Crystal & Symmetry & System & Method & Remark & Result \\
\hline
α-Al2O3 & - & complex formed by a substitutional hafnium impurity at the aluminum site and a substitutional fluorine impurity at the oxygen site, charge -1, spin 1/2, about C1 symmetry, nucleus: Al with 1 F at 1.76 Å and 5 O at 1.93 to 2.01 Å, 3.01 Å from the atom with the most spin & HSE06 & the isotropic part lacks core polarization & smallest-magnitude principal value of the ²⁷Al hyperfine tensor 60.8 MHz; ²⁷Al principal hyperfine constant Aii (middle in magnitude) 61.5 MHz; principal ²⁷Al hyperfine coupling of largest magnitude 79.3 MHz \\
amorphous Al2O3 film on amorphous In3GaZn2O8 & - & O vacancy (charge 0; 1.2 Å into the amorphous Al2O3 from the interface; nearest its centre are Al at 1.6 Å, Al at 1.7 Å and Al at 1.7 Å) in a stack & PBEsol on HSE06 geometries & atoms' shifts narrowly missed their lab check; one small model of the interface & initial-state shift in the 1s binding energy of one oxygen atom caused by the defect centered 3.4 Å away -0.10 eV; initial-state shift in the 1s binding energy of one oxygen atom caused by the defect centered 3.5 Å away -0.03 eV; initial-state shift in the 2p binding energy of one aluminum atom caused by the defect centered 3.5 Å away 0.08 eV; initial-state shift in the 3d binding energy of one indium atom caused by the defect centered 3.6 Å away 0.21 eV \\
a parallel bilayer of MgI2 sliding from AbC AbC to AbC BcA stacking & - & sites lettered from the bottom, anions in capitals & rev-vdW-DF2 & not checked against measurements & lattice constant a (taken from the isolated layer and kept fixed) 4.154 Å \\
free-standing (-111) slab of monoclinic (P21/c) ZrO2 with 6 cation layers & - & H2O-covered faces (2 per face), doped with 2 Y on Zr sites and 1 O vacancy per 44 Å² cell, dopants in the topmost cation layer & r2SCAN+rVV10 & not checked against measurements & average effective coordination number of Y 6.0; average bond length d_avg at the Y site 2.274 Å; avg. Y partial charge (Bader) 2.24 e; nearest-neighbor Y–Y distance 3.61 Å; distance from the O vacancy to the nearest Y atom 3.80 Å; change in bond vectors far from the dopant atoms (mean) 0.01 Å \\
dissociation of adsorbed MoOI2 into adsorbed MoI2 and O on Mo/Si-terminated tetragonal MoSi2(110) & - & - & rev-vdW-DF2 & this method missed its lab check & Ea from the adsorbed reactant 1.06 eV \\
low-cristobalite SiO2(101) with 4.9 single silanol groups per square nanometre & - & reaction O-H* + Co(iPr-amd)2 → O-Co(iPr-amd)* + HiPr-amd (first ligand exchange; iPr-amd = N,N'-diisopropylacetamidinato), 1.63 nm² surface cell & ωB97M-V//r2SCAN+rVV10 & not checked against measurements; its electronic state is in doubt & E_ads before reaction (negative = bound) -1.06 eV \\
2×1-reconstructed, hydrogen-passivated silicon (001) surface under −3.0% epitaxial strain & - & neutral N atom on Si's site, 2.22 nm² supercell & r2SCAN+rVV10 & this method missed its lab check; includes a rearrangement of the surface & segregation energy from the ninth atomic layer to the top atomic layer (negative if favourable) -0.65 eV; E_seg (9th → 3rd atomic layer, between the dimer rows), negative when favorable 0.26 eV; layer-9-to-layer-3 segregation energy at an under-row site, negative for favourable segregation -0.58 eV; E_seg from layer 9 to layer 4 between dimer rows, negative if favourable 0.14 eV; fourth-layer under-dimer-row segregation energy relative to the ninth layer, negative if favourable -0.29 eV; E_seg (9th → 6th atomic layer), negative when favorable 0.02 eV \\
the reaction MoOCl4* → MoCl4* + O* on Si-terminated Mo3Si(110) precovered with 7.4 Cl per nm² & - & 1.35 nm² cell & RPBE//rev-vdW-DF2 & the layer rearranges into a higher form than its reference, and a lower one may exist; the reactant is unbound in this method, so this means little & Ea from the adsorbed reactant 2.75 eV \\
reaction Rh(acac)(cod)* → Rh(acac)* + cod* on Rh(211) precovered with 7.3 CO per nm² & - & 1.78 nm² cell, acac: acetylacetonate, cod: 1,5-cyclooctadiene & r2SCAN+rVV10//rev-vdW-DF2 & the same calculation in rev-vdW-DF2 missed its lab check on clean surfaces' barriers; DFT didn't follow the whole path; the slab's lower magnetic state isn't used & Ea from the adsorbed reactant 2.70 eV; TS energy vs. gas-phase reactant 0.03 eV \\
water-solvated SnF3-OSn(OH)3 & - & initial state, bond at the dash not yet attacked & ωB97M-V/SMD//B3LYP-D4 & - & Wiberg bond index of the Sn–O bond to the leaving group 0.82; IAO partial charge of the central Sn 2.23 e; intrinsic atomic orbital (IAO) charge of the departing oxygen -1.00 e; ε_HOMO -11.684 eV; LUMO eigenvalue (state may have diffuse character) -1.224 eV \\
(10-10)-oriented β-Si3N4 with surface concentrations of 4.5 × 10¹⁴ NH2/cm² and 4.5 × 10¹⁴ NH/cm² & - & C atom (in C5H7O2, which has no bond to the surface; bonded to H and 2 C) of reacted acetylacetone (enol) (split into C5H7O2 (with no bond to the surface) and H (on N)), 0.76 nm⁻² coverage & PBEsol ΔSCF on r2SCAN+rVV10 geometries & not checked against measurements; other products may be lower & BE(C 1s) − BE(C 1s of C bonded to H and 2 C in Hacac gas) -2.05 eV \\
Ir & Fm-3m, cubic & random substitution of iridium by rhenium, concentration of 12.0 per 100 host sites & PBEsol & - & density of states at the Fermi level 0.84 states/(eV atom) \\
In2Se2Te quintuple layer of α-In2Se3 type (Te-In-Se-In-Se from the top) & - & the polar form is the one with its fourfold metal below, in a form with sixfold metals and the middle anion off-centre, on the polar form's lattice & LDA & not checked against measurements; rough, as the gap is nearly or fully closed; the gap closes away from the polar form, so it's sensitive to the k-mesh & energy measured from that of the polar configuration 38.81 meV per 5-atom cell \\
clean (10-10) surface of wurtzite ZnO & - & surface Zn atom (bonded to 2 O, and to Cl of the adsorbate; 0.1 Å above the adsorbate-free surface's top heavy atom) beside the adsorbed product of the step TiCl3* → TiCl2* + Cl* (earlier: TiCl4 dissociates at its bond to Cl), 0.75 nm⁻² coverage & HSE06 ΔSCF on r2SCAN+rVV10 geometries & its lab check passed, but had no case like this; its calibration, in a metal, may not carry over; the product may have lower forms & binding energy Eb of the zinc 2p3/2 level with respect to the vacuum level of the surface without adsorbates (calibrated to one measured line) 1027.75 eV \\
Nb2N & P-31m, trigonal & fluorine interstitial migration & r2SCAN+rVV10 on rescaled r2SCAN geometries & not checked against measurements; the barrier for three-dimensional diffusion is at rougher settings; one hop wasn't confirmed by a DFT saddle, so a barrier may be higher & classical energy barrier to three-dimensional migration (no ZPE) 1.35 eV; 3D diffusion barrier with r2SCAN zero-point correction 1.33 eV \\
first intermediate in the aqueous cleavage of the Si-F bond of Si(OH)3-F by water & - & 4 further explicit waters, in pure water, associative path; at this point: adduct & B3LYP-D4/C-PCM & - & internuclear distance of the scissile Si–F bond to the leaving group 1.713 Å \\
PtAl2 & Fm-3m, cubic & argon interstitial migration, stable configuration: substitutional Ar on the Pt sublattice plus the ejected Pt atom & RPBE on rescaled r2SCAN geometries & not checked against measurements; the lowest interstitial has a host atom off its site, which may take a high barrier to reach; in the undisturbed crystal it would dissolve less, bind to vacancies much more strongly and perhaps move faster; reaching this path from the most stable site may cost more & classical energy barrier to three-dimensional migration (no ZPE) 1.52 eV \\
O2 adsorbed on H-terminated diamond(111) (one H per surface C) & - & undissociated, 1.14 molecules/nm² & rev-vdW-DF2//r2SCAN+rVV10 & not checked against measurements; the gap nearly closes, so it's sensitive to the cell and method & E_ads (negative for stable adsorption) -0.10 eV \\
TiTaN2 & I41/amd, tetragonal & interstitial hydrogen, ground-state interstitial site, H with 2 Ta + 2 Ti + 4 N nearest neighbours & r2SCAN & the real crystal is probably full of vacancies, unlike this ideal one; rough, from a coarse k-mesh & relaxation volume ΔV_rel 4.5 Å^3 \\
one V atom on free-standing monolayer 1H-MoTe2 with O in place of one Te of the upper face & - & - & RPBE on r2SCAN+rVV10 geometries & not checked against measurements; a trap on the path costs more to leave; from below, a trap on the path costs more to leave & energy barrier for penetration through the sheet from above, measured from the landing site 1.22 eV; Eb(bottom→top) through the sheet, referenced to the landing site 0.70 eV \\
regular Si-O bond near the interface of monoclinic HfO2(001) on amorphous SiO2 & - & 0.6 Å into the amorphous SiO2 from interface 1, total charge 0, reaction: Si-O + HCl → Si-Cl + H-O & r2SCAN + harmonic transition-state theory & one path at one site in one model; the bonds that change differ from those named; an end point may not be fully relaxed; only H's modes are counted; no tunnelling; not checked against measurements & kH/kD for the forward reaction at 125 °C 2.3; kH/kD for the forward reaction at 400 °C 1.8; factor by which the reverse reaction is faster with hydrogen than with deuterium at 125 °C 3.8; factor by which the reverse reaction is faster with hydrogen than with deuterium at 400 °C 2.3 \\
amorphous In-Ga-Zn oxide (In:Ga:Zn = 3:2:1) & - & O atom (bonded to 1 In, 1 Ga and 2 Zn; to 1 Ga and 3 Zn without the defect; 2.42 Å from the defect) at an O vacancy with one H 3.5 Å away (charge -1; as H on metal; the missing O was bonded to 1 Ga and 3 Zn; the metals nearest to the vacant site are Zn at 1.5 Å, Ga at 1.7 Å, Zn at 2.0 Å, In at 3.3 Å and Ga at 3.5 Å) & HSE06 on r2SCAN geometries & such values missed their lab check; a learned potential made the glass; metals trap two of the electrons, and in HSE06 such forms are almost never as stable as charge +1 & ¹⁷O quadrupolar coupling constant C_Q 2.43 MHz \\
a-InZnO (In:Zn = 5:1) & - & O atom (bonded to 4 In at 2.10 to 2.41 Å), non-defective cell, melt-quench realization 7 & r2SCAN with semicore states & such values missed their lab check; a learned potential made the glass; the sign means little, as η is near 1 & ¹⁷O quadrupolar coupling constant C_Q 3.15 MHz \\
gaseous Zr(SH)4 & - & name: tetrakis(sulfanyl)zirconium & G0W0@ωB97X-D3(BJ)//ωB97X-D3(BJ) & not checked against measurements & binding energy of occupied level 1 counted down from the HOMO, degenerate levels counted once 10.0 eV; binding energy of occupied level 2 counted down from the HOMO, degenerate levels counted once 10.4 eV; binding energy of occupied level 3 counted down from the HOMO, degenerate levels counted once 10.7 eV; binding energy of occupied level 4 counted down from the HOMO, degenerate levels counted once 11.1 eV; binding energy of occupied level 5 counted down from the HOMO, degenerate levels counted once 11.6 eV; binding energy of occupied level 6 counted down from the HOMO, degenerate levels counted once 14.2 eV \\
wurtzite ZnO containing 8.33 at.% cobalt relative to total cations & - & 0 GPa, Zn44Co4O48 quasirandom supercell, single configuration & r2SCAN+rVV10 & - & mean atomic charge of Zn from Bader analysis 1.29 e; mean atomic charge of Co from Bader analysis 1.28 e; mean atomic charge of O from Bader analysis -1.29 e \\
hydroxylated m-ZrO2(-111) at a bridging OH coverage of 4.5 nm⁻² & - & surface Zr atom (bonded to 6 O, and to N of the adsorbate; 1.6 Å below the adsorbate-free surface's top heavy atom) beside intact adsorbed SiH2(NHtBu)2, 0.75 nm⁻² coverage & r2SCAN+rVV10 & a bond of the surface opens & distance from Zr to its nearest bonded O neighbour 2.01 Å; distance from Zr to its farthest bonded O neighbor 2.46 Å; Zr–N(ads) bond length 2.51 Å \\
protonolysis intermediate (Pt(OH)F5 + H2O → Pt(OH)2F4 + HF, gas phase) & - & triplet, whose only reacting bonds are the old Pt-F and the new H-F & ωB97X-D3(BJ) & - & r(H–F) for the bond made in the reaction 0.96 Å; MBO of the H–F bond that forms in the reaction 0.86 \\
F-43m AlP containing 7.6×10²⁰ cm⁻³ of Zn_Al defects (3.12% of Al sites) & - & periodically doped with neutral impurities, r2SCAN cell parameters from before doping, excluding SOC & TASK on r2SCAN geometries & not checked against measurements & rms hole–impurity matrix element times supercell volume at momentum transfer 0.57 Å⁻¹, 0.15 eV from the band edge 70 eV Å³ \\
2H-AlN & - & complex formed by a nitrogen vacancy and a substitutional scandium impurity at the aluminum site, charge +2, spin 1/2, about Cs symmetry, nucleus: Al with 3 N at 1.82 to 1.84 Å, 3.43 Å from the atom with the most spin & PBEsol on HSE06 geometries & the isotropic part lacks core polarization & isotropic ²⁷Al HFCC -3.51 MHz; b(²⁷Al) = (A∥ − A_iso)/2 2.04 MHz \\
clean (010)-oriented NiSi surface (Pnma convention, b shorter than a and c) & - & N atom (bonded to 2 H and C, and to Si of the surface) of intact adsorbed tBuNH2, 0.89 nm⁻² coverage & PBEsol ΔSCF on r2SCAN+rVV10 geometries & its lab check passed, but had no case like this; the thin slab distorts; the surface is metastable, as it has a lower form & N 1s binding energy (referenced to the Fermi level, calibrated to one measured line) 400.56 eV \\
clean Si-Co-Si trilayer-terminated CoSi2(111) & - & Cl atom (bonded to Mo, and to Si of the surface; one of 2 alike) of intact adsorbed MoOCl4, 0.91 nm⁻² coverage & PBEsol ΔSCF on r2SCAN+rVV10 geometries & not checked against measurements; partly dissociated, with a bond stretched by over 18%; at best metastable, as a reacted form is lower & Cl 2p3/2 binding energy shift relative to Cl bonded to Mo in gas-phase MoOCl4 (work function of the adsorbate-free surface added) -1.82 eV \\
CdTe & F-43m, cubic & fully relaxed (111)[-1-12] shear deformation & PBEsol & past the first instability in r2SCAN & shear component of the Cauchy stress at an imposed shear strain of 28% 3.65 GPa; shear component of the Cauchy stress at an imposed shear strain of 31.5% 3.97 GPa; shear component of the Cauchy stress at an imposed shear strain of 35% 4.20 GPa; shear component of the Cauchy stress at an imposed shear strain of 38.5% 4.25 GPa; shear component of the Cauchy stress at an imposed shear strain of 42% 4.18 GPa; shear component of the Cauchy stress at an imposed shear strain of 45.5% 3.89 GPa \\